We ran RPBE ΔSCF on r²SCAN+rVV10 geometries on a surface Ni atom (bonded to 4 Si, and to C of the adsorbate; 0.2 Å above the adsorbate-free surface's top heavy atom) beside reacted Cr(CO)6 (split into C5CrO5 (on Ni and Si) and CO (on Ni)) on NiSi(010) (clean surface, Pnma indexing, b = shortest axis) (adsorbed at an areal density of 0.89/nm²) (remark: its lab check passed, but had no case like this; the thin slab distorts; the surface is metastable, as it has a lower form; other products may be lower) and found that its core-level Ni 2p3/2 binding-energy shift (relative to the substrate's own line) is 0.01 eV.